Computed values

With r²SCAN, we obtain for TiAl3 on AlN(0001) an interface energy per unit area of 1.77 J/m^2.

With r2SCAN+rVV10 with dielectric-dependent hybrid r2SCAN band edges, we obtain for the tetragonal ZnGeAs2(100)/tetragonal InGaP2(001) [zincblende (100)] heterojunction, coincidence cell 3 (remark: not checked against measurements) a VBM of the film relative to the substrate of 0.51 eV and a CBM of the film relative to the substrate of -0.41 eV.

With r2SCAN with HSE06 band edges, we obtain for ZrNi on Ge(001) (remark: this method failed its lab check) an n-type SBH of 0.36 eV and a p-type SBH of 0.29 eV.

Calculations on ML GeSe in contact with PdTe2 with r2SCAN+rVV10 with HSE06 band edges (remark: this method failed a lab check: a barrier's change between two contacts, against spectra) yield an n-type SBH of 1.279 eV and a p-type SBH of 0.591 eV.

Calculations on the rhombohedral CaPdF6(01-12)/orthorhombic RuAs2(010) interface with r2SCAN+rVV10 yield a work of interfacial separation of 1.19 J/m^2, a shortest film–substrate distance of 1.76 angstrom and an interface dipole barrier of 1.09 eV.

Calculations on hexagonal InGaO3(11-20) covered by cubic RuAl(100) with r2SCAN+rVV10 with HSE06 band edges (remark: this method failed a lab check: a barrier's change between two metals on one substrate) yield an n-type SBH of 0.24 eV and a p-type SBH of 3.06 eV.

Calculations on the GaAs0.375P0.625–Al0.375Ga0.625As0.0625P0.9375 heterointerface, pseudomorphic on GaP(001) with HSE06+SOC yield a CBM of the second layer relative to the first layer of -0.216 eV, a VBM of the first layer relative to the second layer of 0.472 eV, a calculated energy gap of the first layer of 1.890 eV and a calculated energy gap of the second layer of 2.146 eV.

With r2SCAN+rVV10, we obtain for the TaN(10-10) [P-6m2]/tetragonal AgYTe2(001) interface a shortest film–substrate distance of 2.57 angstrom and an interface dipole barrier of 0.60 eV.

With r2SCAN+rVV10, we obtain for NbB(010) with a Cu3Au(111) overlayer a work of separation (WoS) of 3.56 J/m^2, a metal–substrate work of adhesion Wa (not exceeding 2σ_metal) of 3.26 J/m^2, a wetting angle θ of 0 degrees and an interface distance d_int of 2.21 angstrom.

Calculations on Mo3Si on O-terminated diamond(111) with r²SCAN yield an interface energy per unit area of -3.69 J/m^2.

With r2SCAN+rVV10 with HSE06 band edges, we obtain for Fdd2 Sr3As4(010) on Fddd RuAl2(001) a VBM of the film relative to the substrate of -0.88 eV and a CBM of the film relative to the substrate of -0.34 eV.

Calculations on a crystalline W3Nb electrode on a-HfO2 with r²SCAN (remark: a learned potential made the glass) yield an electrode work function (WF) after interface cleavage of 4.683 eV and an unrelaxed W_sep of 3.118 J/m^2.

With r2SCAN+rVV10, we obtain for the rhombohedral Al2O3(01-12)/orthorhombic Ag2SiO3(010) interface a work of interfacial separation of 1.11 J/m^2, a shortest film–substrate distance of 1.79 angstrom and an interface dipole barrier of 0.30 eV.

Calculations on the cubic Ca3SnO(110)/rhombohedral KErS2(10-14) interface with r2SCAN+rVV10 yield a work of interfacial separation of 0.57 J/m^2, a shortest film–substrate distance of 2.70 angstrom and an interface dipole barrier of 0.05 eV.

Calculations on a crystalline Nb3ZrN4 electrode on a-Al2O3 with r²SCAN (remark: a learned potential made the glass; this method failed its lab check) yield a WF_eff of 5.050 eV.

As measured, Pt on ZnSe has a Schottky barrier for electrons of 1.4 eV (300 K, n-type; average where reported values spread). With r2SCAN with HSE06 band edges, we obtain for Pt on ZnSe(001) (remark: this method failed a lab check: a barrier's change between two contacts on one III–V crystal; this method failed a lab check: a barrier's change between two nitrides or other such compounds on Si or Ge) an n-type SBH of 1.17 eV and a p-type SBH of 1.12 eV.

With r2SCAN with HSE06 band edges, we obtain for 6H-SiC(000-1) contacted by ScIr (remark: this method failed its lab check) an n-type SBH of 1.62 eV and a p-type SBH of 1.29 eV.

With r²SCAN, we obtain for a crystalline Nb3W electrode on a-Al2O3 (remark: a learned potential made the glass) an electrode work function (WF) after interface cleavage of 4.561 eV and an unrelaxed W_sep of 2.965 J/m^2.

Measurements on Mg on SiC (6H) find a Schottky barrier for electrons of 0.3 eV ((0001) face, n-type, Si-face, as-deposited contact). Calculations on 4H-structured SiC(11−20) with a Mg(0001) overlayer with r2SCAN+rVV10 with HSE06 band edges yield an n-type SBH of 1.57 eV.

With r2SCAN+rVV10, we obtain for the trigonal Sb2Te(0001)/c-BN(110) interface a shortest film–substrate distance of 3.45 angstrom and an interface dipole barrier of 0.05 eV.

Calculations on In2AsP(001) contacted by La2Sn5 with r²SCAN yield an interface energy per unit area of -0.16 J/m^2.

Calculations on Al0.375Ga0.625As0.875P0.125/AlP on AlP0.8125Sb0.1875(001) with HSE06+SOC yield a CBM of the second layer relative to the first layer of -0.673 eV, a VBM of the first layer relative to the second layer of 0.764 eV, a calculated energy gap of the first layer of 1.901 eV and a calculated energy gap of the second layer of 1.992 eV.

With r2SCAN+rVV10, we obtain for ML SnO in contact with Ir(111) an unrelaxed work of adhesion of 2.140 J/m^2, a vertical distance between the monolayer and the surface of 2.337 angstrom, a contact work function of 5.642 eV and a vacuum level change (sheet-covered minus bare surface) of -1.704 eV.

Calculations on cubic GaN(100) covered by cubic RuAl(100) with r2SCAN+rVV10 with HSE06 band edges (remark: this method failed a lab check: a barrier's change between two metals on one substrate) yield an n-type SBH of 1.17 eV and a p-type SBH of 1.84 eV.

With r²SCAN, we obtain for S substituting for Ge at the NiGe(010)/Ge(001) interface (at a coverage of 1.55 × 10¹⁴ atoms cm⁻²) (remark: an idealized interface; this method failed its lab check) an energy for Ge-site substitution in the second NiGe atomic layer with respect to the main interfacial site of 0.17 eV and an energy at the Ge site in bulk NiGe relative to the main interface site of 0.69 eV.

With r2SCAN+rVV10, we obtain for the trigonal Mg4Ta2O9(0001)/hexagonal CdSe(0001)A interface a work of interfacial separation of 0.87 J/m^2, a shortest film–substrate distance of 2.37 angstrom and an interface dipole barrier of -1.53 eV.

With r2SCAN+rVV10, we obtain for the tetragonal BaHfN2(001)/cubic MgAl2O4(100) interface a shortest film–substrate distance of 1.83 angstrom.

Calculations on the delafossite PtCoO2(0001)/orthorhombic Ta3N5(001) interface with r2SCAN+rVV10 yield a shortest film–substrate distance of 2.00 angstrom and an interface dipole barrier of 1.80 eV.

Calculations on a Ru electrode on a-ZrO2 with r²SCAN (remark: a learned potential made the glass) yield an electrode work function (WF) after interface cleavage of 4.563 eV and an unrelaxed W_sep of 2.042 J/m^2.

With r2SCAN with HSE06 band edges, we obtain for GaP(001) contacted by WIr (remark: this method failed its lab check) an n-type SBH of 1.36 eV and a p-type SBH of 0.88 eV.

Calculations on the orthorhombic Ir3Si4(100)/trigonal Te(10-10) interface with r2SCAN+rVV10 (remark: this method failed a lab check: work of separation) yield a work of interfacial separation of 1.72 J/m^2.

Calculations on the tetragonal GeO2(100)/tetragonal Si3Ge(210) [diamond structure (310)] interface with r2SCAN+rVV10 yield a work of interfacial separation of 0.77 J/m^2, a shortest film–substrate distance of 1.75 angstrom and an interface dipole barrier of 0.67 eV.